Simulation summary

* (0001) slab in vacuum with 6 cation layers cleaved from bulk wurtzite GaN (space group P6_3mc), 2×2 cell, with 4 × (NH2⁻ added on the positive face and H⁺ added on the negative face) per 35 Å² cell: r2SCAN+rVV10 (remark: not checked against measurements) ⟨q_Bader⟩ of cations in cation layer 1 (numbered from the surface that P points to) 1.64 e, ⟨q_Bader⟩ of cations in cation layer 2 (numbered from the surface that P points to) 1.62 e, ⟨q_Bader⟩ of cations in cation layer 3 (numbered from the surface that P points to) 1.62 e, ⟨q_Bader⟩ of cations in cation layer 4 (numbered from the surface that P points to) 1.62 e, ⟨q_Bader⟩ of cations in cation layer 5 (numbered from the surface that P points to) 1.61 e, ⟨q_Bader⟩ of cations in cation layer 6 (numbered from the surface that P points to) 1.62 e
* a free-standing (100) film of 6 cation layers cut from rutile (P42/mnm) SnO2, 2×1 cell, with 1 × (O added as a peroxide) on each face per 30 Å² cell: r2SCAN+rVV10 (remark: not checked against measurements) cation Bader charge averaged over cation layer 1 on both sides (layer 1 = outermost) 2.50 e, cation Bader charge averaged over cation layer 2 on both sides (layer 1 = outermost) 2.59 e, cation Bader charge averaged over cation layer 3 on both sides (layer 1 = outermost) 2.60 e